{"formula": "elemental silicon", "case": "gold-bismuth pair (Au_Si–Bi_Si), charge -1, spin 1/2, about C1 symmetry, nucleus: Au with 3 Si at 2.35 to 2.38 Å and 1 Bi at 2.78 Å, part of the defect, 2.38 Å from the atom with the most spin", "xc": "PBEsol on HSE06 geometries", "remark": "transition-metal guests' couplings missed their lab check; the orbital term is left out, and may be large", "¹⁹⁷Au Fermi contact term a_iso [MHz]": -13.8, "¹⁹⁷Au anisotropic hyperfine coupling b (A∥ = a + 2b) [MHz]": 15.1}